Bi_Ti substitutional defect in amorphous Ti<sub>42</sub>Si<sub>8</sub>N<sub>50</sub>, mean over sites by PBEsol on r2SCAN geometries (remark: not checked against measurements; a learned potential made the glass; some hops don't start from their lowest state; sites were chosen for an easy hop of the host's atom) -> barrier to hop into a neighbouring Ti vacancy 0.38 eV
Sb_Ti substitutional defect in amorphous Ti<sub>35</sub>Al<sub>15</sub>N<sub>50</sub>, mean over sites by r2SCAN meta-GGA (remark: not checked against measurements; a learned potential made the glass; some hops don't start from their lowest state; only 2 sites gave a value; sites were chosen for an easy hop of the host's atom) -> barrier to hop into a neighbouring Ti vacancy 0.20 eV